Calculated properties

According to r2SCAN, a neutral neodymium vacancy defect in hexagonal H$_3$NdO$_3$ (28-atom host supercell, chemical potentials taken from the elemental phases) (remark: doubtful: the cell isn't fully relaxed) has a defect formation energy of 11.92 eV.

According to TPSS, neutral calcium on the tantalum site in Ca$_2$LaN$_4$Ta [Pmn2$_1$, no. 31] (32-atom host supercell, chemical potentials taken from the elemental phases) (remark: doubtful: it includes the strain energy of another functional's geometry) has a defect formation energy of 7.28 eV.

According to r²SCAN+SOC, a neutral Cu vacancy (7-fold site) in Y2Cu2GeSn [P3m1] (24-atom cell, from the pure elements) (remark: doubtful: it includes the strain energy of another functional's geometry) has a defect formation energy of 0.78 eV.

At the PET-MAD-S 1.6 (machine-learned potential) level, a neutral sulfur vacancy defect in Nb$_5$S$_2$ [P-1, no. 2] (niobium-rich, 28 atoms/cell) shows a defect formation energy of 1.08 eV.